Simulation summary

At the ωB97X-D3(BJ) level, gaseous ZrCl4 (name: zirconium tetrachloride) shows a center–ligand internuclear distance R(Zr–Cl) of 2.312 Å, a smallest Cl–Zr–Cl bond angle of 109 ° and a maximum bond angle θ(Cl-Zr-Cl) of 110 °.